Simulation summary

compound  space group  case  functional  remark  bulk modulus [GPa]
Lu3SnC  Pm-3m, cubic  -  r²SCAN  -  97
Nb2Ti3Cu4  P-3m1, trigonal  in the unit cell of Nb2Ti3Mo4  SevenNet-l3i5 (machine-learned potential)  -  86
KHBr2  R-3m  -  AM05  -  8
Al2Co5Ni  I4/mmm  -  PET-OMat-S (machine-learned potential)  -  171
CrRh2Ni9  P4/mmm, tetragonal  -  PBEsol  -  237
K2N2F  C2/m, monoclinic  -  PET-MAD-S 1.6 (machine-learned potential)  -  26
Sc3Pt4Zn2  C2/m  -  PBEsol  -  135
Ca2MgAg4Zn3  P-4m2  -  HSE06  -  52
CdLaAu2Zn2  P-3m1, trigonal  -  SevenNet-l3i5 (machine-learned potential)  -  75
Sr3SnSe  Pm-3m, cubic  -  vdW-DF2  -  26
Fe4PtPd3  P4/mmm, tetragonal  -  PET-OMat-S (machine-learned potential)  -  151
ScCo2Sn  Pm-3m  -  LDA  doubtful  140